amorphous In-Ga-Zn oxide (In:Ga:Zn = 3:2:1), O atom (neighbours Ga at 1.89 Å (which has 4 O), In at 2.06 Å (5 O), In at 2.16 Å (6 O)), defect-free, quenched sample 8
functional: HSE06 ΔSCF on r²SCAN geometries
remark: not checked against measurements; a learned potential made the glass
E_B(O 1s) − ⟨E_B(O 1s, defect-free film)⟩: 0.25 eV

HfO2/SiO2/Si(001), O atom (bonded to 1 Si at 1.69 Å and 3 Hf at 2.31 to 2.53 Å; 4.6 Å from the defect's centre; 1.1 Å into the amorphous HfO2 from the SiO2/HfO2 interface nearest the channel's upper face) at an O vacancy (charge +2; 0.1 Å into the amorphous SiO2 from the SiO2/HfO2 interface nearest the channel's upper face) in a stack
functional: HSE06 ΔSCF
remark: atoms' shifts narrowly missed their lab check; one small model of the interface; includes a wider rearrangement of the stack; a final state kept from drawing electrons into an empty level
O 1s CLS vs. the same atom with the defect absent: 1.67 eV

hydroxylated hexagonal La2O3(0001) (10.0 OH/nm²), surface O atom (bonded to H and 2 La, and to C of the adsorbate; 0.3 Å above the adsorbate-free surface's top heavy atom) beside intact adsorbed acetic acid, at a coverage of 0.83/nm²
functional: r²SCAN ΔSCF on r²SCAN+rVV10 geometries
remark: its lab check passed, but had no case like this; one of several forms of this termination; the surface is metastable, as it has a lower form; the substrate's O line converged slowly; at best metastable, as a reacted form is lower; a bond of the surface opens; a little less sure, as it converged slowly
XPS chemical shift of O 1s from the substrate component: 4.02 eV
O 1s final-state shift vs. the substrate line: 1.51 eV

SiO2/Si0.75Ge0.25(001) stack with the Si0.75Ge0.25 coherently strained to silicon, O atom (bonded to 1 H at 1.05 Å and 2 Si at 1.72 to 1.73 Å; bonded to the added H; 4.2 Å into the amorphous SiO2 from the interface) at interstitial H (charge +1; 4.8 Å into the amorphous SiO2 from the interface) in a stack
functional: PBEsol ΔSCF on HSE06 geometries
remark: atoms' shifts narrowly missed their lab check; one small model of the interface; the alloy is an ordered stand-in
O 1s binding energy shift relative to the average inside the defect-free amorphous SiO2: 2.70 eV
initial-state (IS) core-level shift ΔE_IS of O 1s, with the mean binding energy inside the defect-free amorphous SiO2 taken as zero: 2.84 eV
final-state relaxation component of the oxygen 1s photoemission shift from the average line inside the amorphous SiO2 before the defect is introduced: -0.14 eV

HfO2-covered Si(001), O atom (bonded to 3 Hf at 2.03 to 2.28 Å; 2.4 Å from the defect's centre; 2.8 Å into the amorphous HfO2 from the interface) at an O vacancy (charge 0; 2.7 Å into the amorphous HfO2 from the interface) in a stack
functional: HSE06 ΔSCF
remark: atoms' shifts narrowly missed their lab check; one small model of the interface
O 1s binding energy shift relative to the average inside the defect-free amorphous HfO2: -0.54 eV

heterostructure of SiO2 on 4H-SiC with (1-100) substrate orientation, O atom (bonded to 2 Si at 1.64 to 1.75 Å with an angle of 106°; 3.0 Å from the defect's centre; 2.1 Å into the amorphous SiO2 from the interface) at interstitial H (charge -1; 1.2 Å into the amorphous SiO2 from the interface) in a stack
functional: PBEsol ΔSCF on HSE06 geometries
remark: atoms' shifts narrowly missed their lab check; one small model of the interface; its carriers may lie in a trap of the stack's own; atoms move off their sites; the H stays a proton, with its electrons on the stack's own atoms
O 1s binding energy shift relative to the average inside the defect-free amorphous SiO2: -2.35 eV
initial-state (IS) core-level shift ΔE_IS of O 1s, with the mean binding energy inside the defect-free amorphous SiO2 taken as zero: -1.67 eV
final-state relaxation component of the oxygen 1s photoemission shift from the average line inside the amorphous SiO2 before the defect is introduced: -0.68 eV

a-Al2O3/β-Ga2O3(-201), O atom (bonded to 1 H at 1.03 Å and 3 Ga at 1.92 to 2.17 Å; bonded to the added H; 5.6 Å into the β-Ga2O3 from the interface) at an O vacancy with added 2 H (charge +4; 2.5 Å into the β-Ga2O3 from the interface) in a stack
functional: PBEsol ΔSCF on HSE06 geometries
remark: atoms' shifts narrowly missed their lab check; one small model of the interface; the glass has partly ordered; includes a wider rearrangement of the stack; atoms move off their sites; the passivant doesn't stay bonded at the defect
O 1s CLS vs. the same atom with the defect absent: 2.40 eV
initial-state contribution to the O 1s core-level shift relative to the same atom without the defect: 2.23 eV
O 1s ΔBE, final-state part (with defect minus without, same atom): 0.17 eV

hydroxylated monoclinic ZrO2 (001) facet with 7.5 μ-OH groups per nm², O atom (in C4H13HfN2O; bonded to H and Hf, and to Zr of the surface) of the adsorbed product of the step O-Hf(NMe2)3* + H2O → O-Hf(NMe2)2(OH)* + HNMe2 (earlier: Hf(NMe2)4 binds at O-H and loses NMe2 as HNMe2), at a coverage of 0.93/nm²
functional: HSE06 ΔSCF on r²SCAN+rVV10 geometries
remark: not checked against measurements; the product may have lower forms
ΔBE(O 1s) vs. gas-phase H2O (reference O bonded to 2 H): -3.16 eV

β-Si3N4 (P63/m), Hf on Si's site next to O on N's site, charge -3, on the N site with 3 Si at 1.73 to 1.74 Å, atom: O with 1 Si at 1.65 Å and 1 Hf at 1.99 Å, part of the defect
functional: PBEsol ΔSCF on r²SCAN geometries
remark: such values missed their lab check
ΔE_B(O 1s) relative to O_N (q = +1): -5.69 eV

amorphous multicomponent oxide with In, Ga and Zn cations in a mole ratio of 3:1:1, O atom (neighbours Ga at 1.88 Å (which has 3 O), In at 2.07 Å (5 O), In at 2.10 Å (6 O); 2.94 Å from the defect) at an O vacancy (charge 0; the missing O was bonded to 2 In, 1 Ga and 1 Zn; nearest metals Ga at 1.4 Å, In at 2.0 Å, In at 2.2 Å, Zn at 2.6 Å and Ga at 3.2 Å)
functional: r²SCAN ΔSCF
remark: not checked against measurements; a learned potential made the glass; it may ionize in a larger cell
E_B(O 1s) − ⟨E_B(O 1s, defect-free film)⟩: -0.37 eV

m-HfO2, pair made of an indium-on-hafnium substitution and an indium-on-hafnium substitution, charge 0, atom: O with 1 O at 1.50 Å, 1 In at 2.16 Å and 1 Hf at 2.22 Å, 2.2 Å from the defect
functional: PBEsol ΔSCF on r²SCAN geometries
remark: such values missed their lab check; less sure, as charge may have moved towards the hole
O 1s core-level shift relative to the same site in the perfect crystal: 2.16 eV
O 1s binding energy minus its site-averaged value in the defect-free lattice: 1.92 eV

wurtzite AlN (P63mc), O on N's site next to Zr on Al's site, charge -2, atom: O with 3 Al at 1.79 to 1.98 Å, 1 Zr at 2.10 Å and 1 N at 2.30 Å, part of the defect
functional: PBEsol ΔSCF on r²SCAN geometries
remark: such values missed their lab check
ΔE_B(O 1s) relative to O_N (q = +1): -4.00 eV

alpha-quartz GeO2, pair made of a vacant oxygen site and a vacant oxygen site, charge 0, atom: O with 2 Ge at 1.74 to 1.77 Å, 2.8 Å from the defect
functional: HSE06 ΔSCF on r²SCAN geometries
remark: such values missed their lab check
O 1s core-level shift (CLS) referenced to the ideal bulk crystal: -0.35 eV

amorphous gallium-zinc oxide (1:2 Ga:Zn), O atom (of a hydroxyl; neighbours Zn at 2.00 Å (which has 5 O), Zn at 2.03 Å (4 O); H at 0.974 Å; 0.97 Å from the defect) at interstitial H (charge -1; as a hydroxyl; nearest metals Zn at 2.4 Å, Zn at 2.4 Å, Zn at 2.7 Å, Zn at 2.9 Å and Ga at 3.3 Å)
functional: LAK ΔSCF on r²SCAN geometries
remark: a learned potential made the glass; metals trap two of the electrons, and in HSE06 such forms are almost never as stable as charge +1; includes a lasting rearrangement of the glass; without the cell's charged background, about 0.2 eV higher per unit of positive charge
E_B(O 1s) − ⟨E_B(O 1s, defect-free film)⟩: 0.41 eV

hydroxyl-terminated wurtzite ZnO(0001) with bridging OH at a surface density of 5.6 nm⁻², O atom (bonded to H and C, and to Zn of the surface; donating an H bond to O) of intact adsorbed HCOOH, at a coverage of 0.92/nm²
functional: HSE06 ΔSCF on r²SCAN+rVV10 geometries
remark: not checked against measurements; the slab has an unscreened polarization field; at best metastable, as a reacted form is lower; a bond of the surface opens
O 1s binding energy shift relative to O bonded to H and C in gas-phase HCOOH: -4.95 eV

amorphous multicomponent oxide with In, Ga and Zn cations in a mole ratio of 1:2:1, O atom (neighbours Zn at 1.93 Å (which has 4 O), Ga at 1.96 Å (4 O), In at 2.14 Å (5 O), In at 2.58 Å (6 O); 2.04 Å from the defect) at an O vacancy with one H 3.9 Å away (charge -1; as H on metal; the missing O was bonded to 1 In, 2 Ga and 1 Zn; the metals nearest to the vacant site are Ga at 1.8 Å, In at 2.0 Å, In at 2.2 Å, Zn at 2.5 Å and In at 3.2 Å)
functional: r²SCAN ΔSCF
remark: not checked against measurements; a learned potential made the glass; the structure isn't a minimum in HSE06; metals trap two of the electrons, and in HSE06 such forms are almost never as stable as charge +1; without the cell's charged background, about 0.2 eV higher per unit of positive charge
E_B(O 1s) − ⟨E_B(O 1s, defect-free film)⟩: -0.95 eV

amorphous gallium-zinc oxide (1:1 Ga:Zn), O atom (neighbours Ga at 1.87 Å (which has 4 O), Zn at 1.90 Å (3 O), Zn at 1.97 Å (4 O), Zn at 2.15 Å (4 O); 2.75 Å from the defect) at an O vacancy (charge +2; the missing O was bonded to 4 Zn; nearest metals Zn at 2.3 Å, Zn at 2.5 Å, Zn at 2.7 Å, Zn at 2.7 Å and Ga at 3.3 Å)
functional: r²SCAN ΔSCF
remark: not checked against measurements; a learned potential made the glass; without the cell's charged background, about 0.2 eV higher per unit of positive charge
E_B(O 1s) − ⟨E_B(O 1s, defect-free film)⟩: 0.64 eV

OH-terminated bixbyite In2O3(111) with a bridging OH density of 3.4 nm⁻², O atom (in C5H7O2; bonded to C, and to In of the surface; one of 2 alike) of reacted acetylacetone (enol) (split into C5H7O2 (on In) and H (on O)), at a coverage of 0.56/nm²
functional: PBEsol ΔSCF on r²SCAN+rVV10 geometries
remark: not checked against measurements; other products may be lower
core-level shift (CLS) of O 1s with respect to O bound to C in the free acetylacetone molecule: -1.42 eV

amorphous indium-zinc oxide (1:1 In:Zn), O atom (neighbours In at 2.05 Å (which has 4 O), In at 2.06 Å (5 O), In at 2.15 Å (6 O); 3.3 Å from the defect) at an O vacancy (charge +2; the missing O was bonded to 4 In; nearest metals In at 2.3 Å, In at 2.5 Å, In at 2.7 Å, In at 2.8 Å and Zn at 3.1 Å)
functional: r²SCAN ΔSCF
remark: not checked against measurements; a learned potential made the glass; includes a lasting rearrangement of the glass; without the cell's charged background, about 0.2 eV higher per unit of positive charge
E_B(O 1s) − ⟨E_B(O 1s, defect-free film)⟩: 0.26 eV

amorphous multicomponent oxide with In, Ga and Zn cations in a mole ratio of 2:3:1, O atom (neighbours Ga at 1.81 Å (which has 4 O), In at 2.11 Å (6 O), In at 2.15 Å (5 O)), defect-free, melt-quenched sample 8
functional: HSE06 ΔSCF on r²SCAN geometries
remark: not checked against measurements; a learned potential made the glass
E_B(O 1s) − ⟨E_B(O 1s, defect-free film)⟩: 0.12 eV

amorphous multicomponent oxide with In, Ga and Zn cations in a mole ratio of 2:1:3, O atom (of a hydroxyl; neighbours Ga at 2.00 Å (which has 5 O), Zn at 2.04 Å (4 O), In at 2.35 Å (6 O); H at 0.974 Å; 0.97 Å from the defect) at interstitial H (charge +1; as a hydroxyl; nearest metals Ga at 2.4 Å, In at 2.5 Å, Zn at 2.6 Å, Zn at 2.7 Å and In at 3.2 Å)
functional: HSE06 ΔSCF on r²SCAN geometries
remark: a learned potential made the glass; includes a lasting rearrangement of the glass; without the cell's charged background, about 0.2 eV higher per unit of positive charge
E_B(O 1s) − ⟨E_B(O 1s, defect-free film)⟩: 1.55 eV

amorphous indium-zinc oxide (5:1 In:Zn), O atom (neighbours In at 2.07 Å (which has 5 O), In at 2.14 Å (5 O), In at 2.17 Å (6 O), In at 2.64 Å (6 O); 2.57 Å from the defect) at an O vacancy with one H 2.8 Å away (charge -1; as H on metal; the missing O was bonded to 3 In; the metals nearest to the vacant site are In at 1.5 Å, In at 1.9 Å, In at 2.3 Å, In at 2.8 Å and In at 3.4 Å)
functional: LAK ΔSCF on r²SCAN geometries
remark: not checked against measurements; a learned potential made the glass; metals trap two of the electrons, and in HSE06 such forms are almost never as stable as charge +1; without the cell's charged background, about 0.2 eV higher per unit of positive charge
E_B(O 1s) − ⟨E_B(O 1s, defect-free film)⟩: -0.32 eV

amorphous multicomponent oxide with In, Ga and Zn cations in a mole ratio of 1:1:4, O atom (neighbours Zn at 1.88 Å (which has 4 O), Zn at 2.01 Å (4 O), In at 2.17 Å (4 O), In at 2.38 Å (4 O); 2.62 Å from the defect) at an O vacancy holding one H (charge -1; as H on metal; the missing O was bonded to 1 In, 1 Ga and 2 Zn; nearest metals Ga at 1.9 Å, Zn at 2.1 Å, In at 2.4 Å, Zn at 2.6 Å and In at 3.3 Å)
functional: r²SCAN ΔSCF
remark: not checked against measurements; a learned potential made the glass; it may ionize in a larger cell; metals trap two of the electrons, and in HSE06 such forms are almost never as stable as charge +1; without the cell's charged background, about 0.2 eV higher per unit of positive charge
E_B(O 1s) − ⟨E_B(O 1s, defect-free film)⟩: -0.57 eV

amorphous HfO2/monolayer MoS2 stack, O atom (bonded to 3 Hf at 1.97 to 2.23 Å; 3.8 Å from the defect's centre; 4.2 Å into the amorphous HfO2 from the interface) at an O vacancy with added F (charge +1; 1.0 Å into the amorphous HfO2 from the interface) in a stack
functional: r²SCAN ΔSCF on HSE06+D3(BJ) geometries
remark: atoms' shifts narrowly missed their lab check; one small model of the interface
O 1s binding energy shift relative to the average inside the defect-free amorphous HfO2: 0.38 eV

Si4O5N2-covered Si(001), O atom (bonded to 3 Si at 1.73 to 1.84 Å; 4.6 Å from the defect's centre; 0.7 Å into the amorphous Si4O5N2 from the interface) at an O vacancy (charge +1; spin moment 1 μB; 4.7 Å into the amorphous Si4O5N2 from the interface) in a stack
functional: HSE06 ΔSCF
remark: atoms' shifts narrowly missed their lab check; one small model of the interface; the mean of any spin-split line; atoms move off their sites; a bond of the stack has broken
O 1s CLS vs. the same atom with the defect absent: 2.25 eV

α-SnO, pair made of an indium-on-tin substitution and an yttrium-on-tin substitution, charge 0, atom: O with 3 Sn at 2.20 to 2.21 Å and 1 In at 2.34 Å, 2.3 Å from the defect
functional: r²SCAN ΔSCF
remark: such values missed their lab check
O 1s core-level shift (CLS) referenced to the ideal bulk crystal: -0.15 eV
initial-state contribution to the O 1s core-level shift relative to the perfect crystal: -0.13 eV
final-state contribution to the O 1s core-level shift relative to the perfect crystal: -0.02 eV

amorphous Al2O3 on amorphous In3GaZn2O8, O atom (bonded to 1 W at 1.78 Å and 1 Zn at 2.15 Å with an angle of 102°; bonded to the added W; 6.3 Å into the amorphous In3GaZn2O8 from the other interface) at W on In's site with added H (charge +3; spin moment 1 μB; 7.0 Å into the amorphous In3GaZn2O8 from the interface) in a stack
functional: r²SCAN ΔSCF on HSE06 geometries
remark: atoms' shifts narrowly missed their lab check; one small model of the interface; the mean of any spin-split line; includes a wider rearrangement of the stack
O 1s binding energy shift relative to the average inside the defect-free amorphous In3GaZn2O8: 1.06 eV

amorphous multicomponent oxide with In, Ga and Zn cations in a mole ratio of 5:1:6, O atom (neighbours Zn at 1.87 Å (which has 4 O), In at 2.04 Å (5 O), In at 2.16 Å (6 O); 2.88 Å from the defect) at an O vacancy holding one H (charge -1; as H on metal; the missing O was bonded to 3 In and 1 Ga; nearest metals In at 2.2 Å, In at 2.6 Å, Ga at 2.7 Å, In at 2.8 Å and In at 3.3 Å)
functional: HSE06 ΔSCF on r²SCAN geometries
remark: not checked against measurements; a learned potential made the glass; it may ionize in a larger cell; metals trap two of the electrons, and in HSE06 such forms are almost never as stable as charge +1; without the cell's charged background, about 0.2 eV higher per unit of positive charge
E_B(O 1s) − ⟨E_B(O 1s, defect-free film)⟩: -1.14 eV

amorphous Al2O3 on an amorphous InGaZnO4 substrate, O atom (bonded to 1 H at 0.98 Å, 1 Zn at 1.96 Å and 1 Ga at 1.99 Å; bonded to the added H; 1.7 Å into the amorphous InGaZnO4 from the interface) at Cu on Ga's site with added H (charge 0; spin moment 1 μB; 1.5 Å into the amorphous InGaZnO4 from the interface) in a stack
functional: r²SCAN ΔSCF on HSE06 geometries
remark: atoms' shifts narrowly missed their lab check; one small model of the interface; the mean of any spin-split line; includes a wider rearrangement of the stack
O 1s binding energy shift relative to the average inside the defect-free amorphous InGaZnO4: 1.54 eV

bare (0001)-oriented cobalt surface, O atom (in ClMoO2; bonded to Mo, and to 2 Co of the surface) of the adsorbed product of the step MoO2Cl2 → MoO2Cl* + Cl*, at a coverage of 1.19/nm²
functional: r²SCAN ΔSCF on r²SCAN+rVV10 geometries
remark: not checked against measurements; the product may have lower forms
ΔBE(O 1s) vs. O bonded to Mo in MoO2Cl2(g) (adsorbate-free surface work function Φ added): -3.06 eV
O 1s BE shift, initial-state part (adsorbate-free surface WF added, reference: O bonded to Mo in gas-phase MoO2Cl2): -0.05 eV
electronic relaxation part of the work-function-corrected oxygen 1s XPS shift vs. O attached to Mo in MoO2Cl2 vapour (Φ of the adsorbate-free surface added): -3.01 eV

amorphous HfO2 on an amorphous InGaZnO4 substrate, O atom (bonded to 1 O at 1.48 Å and 3 Hf at 2.18 to 2.66 Å; 5.3 Å from the defect's centre; 4.0 Å into the amorphous HfO2 from the interface) at an O vacancy with added 2 F (charge +2; 0.9 Å into the amorphous HfO2 from the interface) in a stack
functional: r²SCAN ΔSCF on HSE06 geometries
remark: atoms' shifts narrowly missed their lab check; one small model of the interface; includes a wider rearrangement of the stack; atoms move off their sites; a final state kept from drawing electrons into an empty level
O 1s binding energy shift relative to the average inside the defect-free amorphous HfO2: 2.57 eV

amorphous In-Ga oxide (In:Ga = 1:2), O atom (of a hydroxyl; neighbours In at 2.14 Å (which has 5 O), In at 2.30 Å (5 O), Ga at 2.34 Å (6 O); H at 0.998 Å; 1.0 Å from the defect) at interstitial H (charge -1; as a hydroxyl; nearest metals In at 2.5 Å, In at 2.5 Å, In at 2.5 Å, Ga at 2.9 Å and Ga at 3.1 Å)
functional: HSE06 ΔSCF on r²SCAN geometries
remark: a learned potential made the glass; metals trap two of the electrons, and in HSE06 such forms are almost never as stable as charge +1; includes a lasting rearrangement of the glass; without the cell's charged background, about 0.2 eV higher per unit of positive charge
E_B(O 1s) − ⟨E_B(O 1s, defect-free film)⟩: 0.74 eV